Sc-Ru-Zn compound Sc6RuZn5 (space group Cmmm, #65), (001) surface plane, outermost layer 3 Zn, subsurface 3 Sc; DFT (r2SCAN); work function 4.18 eV
Ag2AlBO4 (space group I-4), (101) surface, ending in BO over O, from the bulk band edges; DFT (r2SCAN); electron affinity 5.68 eV